Calculated properties

Q: What does DFT-r2SCAN give for Ca2Ni3CuP4 [P-4m2]?
A: The unscreened free-carrier plasma energy ħω_p is 4.08 eV, the smallest principal Drude plasma energy ħω_p is 2.97 eV, the first (lowest) plasmon energy is 17.87 eV, the Q_LSP (−ε′/ε″) at 633 nm is 0.49, the percentage of solar radiation absorbed by an opaque slab is 43 % and the daylight transmission at 10 nm thickness is 50 %.

Q: What does DFT-r2SCAN give for MgCu4Al [F-43m]?
A: The Cu 3d electron count per atom (filled states) is 9.8, the centroid of the occupied Cu 3d PDOS (EF = 0) is -3.15 eV, the Al 3p electron count per atom (filled states) is 3.0 and the centroid of the occupied Al 3p PDOS (EF = 0) is -3.27 eV.